DFT results

[r²SCAN] oxygen vacancy with incorporated sulfur near the interface between amorphous HfO2 and the amorphous In2O3 beneath it, in the amorphous HfO2, 2.0 Å away from interface 1 (remark: one site in one model; shallow levels aren't counted; includes a wider rearrangement of the stack; a more oxidized form may be more stable): thermodynamically stable charge state with EF at the valence band maximum of amorphous In2O3 = 6 e